DFT results

When B2 rhodium aluminide (space group Pm-3m) (-1% biaxial strain in the (110) plane) is calculated with r2SCAN, the atomic volume is 13.0 Å³/atom.
We ran PBEsol on BeCd2Zn5Te8 (space group R3m) and found that its atomic volume is 28.7 Å³/atom.
When trigonal CdZn4Te5 (space group P3m1) (-1% biaxial strain in the (0001) plane) is calculated with PET-OMat-S (machine-learned potential), the atomic volume is 30.4 Å³/atom.
We ran HISS on tetragonal CdY2Ag (space group P4/mmm) (-2.4% biaxial strain in the (001) plane) and found that its atomic volume is 25.0 Å³/atom.
We ran BEEF-vdW on YNi3Al4 (space group Im-3m) and found that its atomic volume is 15.4 Å³/atom.
We ran PET-OMat-S (machine-learned potential) on monoclinic FeBiTe (space group P21/c) and found that its atomic volume is 21.9 Å³/atom.
When orthorhombic Mg4Te3Se (space group Amm2) is calculated with PBEsol, the atomic volume is 32.8 Å³/atom.
We ran PBEsol on rhombohedral Cd3HgSb4As4 (space group R3m) and found that its atomic volume is 24.4 Å³/atom.